Simulation summary

Crystal  Symmetry  measured  Method  Bulk modulus B [GPa]
Mn2HF3  P21/c  -  r²SCAN  75
ZrW2N4  P-31m  -  r²SCAN  263
LuZnPO  R-3m  -  r2SCAN+rVV10  117
Au₃La₃As₄  I-43d  -  r²SCAN  85
TaC  P6₃/mmc  TaC (Fm-3m): bulk modulus 330 GPa (298 K, isothermal)  r2SCAN+rVV10  342
Zr2Ru3Sb2  R3m  -  r²SCAN  180
GaAuTe₂  I-42d  -  r2SCAN+rVV10  57
Pb2MoO4  P21/c  -  r2SCAN+U  57
ZnCuRh₂Cs₂As₂S₂  P-4m2  -  r²SCAN  47
ordered Mg₀.₇₅Hg₀.₂₅As₄  C2  -  r²SCAN  49
CaZrN2  R-3m  -  r²SCAN  175
Ga₂Mg₂O₅  C2/m  -  r²SCAN  171
WTiC₂  R-3m  -  PBEsol  329
Al₂CaO₄  P2₁/m  -  r²SCAN  169
GaZnCu₂Si₂P₃S₃  P2  -  r2SCAN+rVV10  95
Mg₂LaN₂  P-3m1  -  r²SCAN  118
FeRuSi2  Fm-3m  -  r²SCAN  269
VHfO₄  Pca2₁  -  r2SCAN+U  159
ReHo₆O₁₂  P2₁/c  -  r²SCAN  155
Au₂Si  Fm-3m  -  PBEsol  140
ZnW₂Nb₄Ti  P4mm  -  r²SCAN  183
WVO₄  C2/m  -  r²SCAN  253
TiPtCdCuO₆  P222₁  -  r2SCAN+rVV10  187
Pd₂MgCaSr  Pnma  -  r²SCAN  50
LiBO₂  P2₁  -  r²SCAN  58
Pd₃NaGe₂  P6/mmm  -  r²SCAN  104
Al₂MgS₄  R-3m  -  r2SCAN+rVV10  43
ReB₃  P-6m2  -  PBEsol  337
BiAl₃Ga₂Sb₃As  P1  -  r²SCAN  56
V₃NbO₈  Immm  -  r2SCAN+U  240
InMgBaLiTe₃  R3m  -  r2SCAN+rVV10  25
half-Heusler BiPtLa  -  -  r²SCAN  85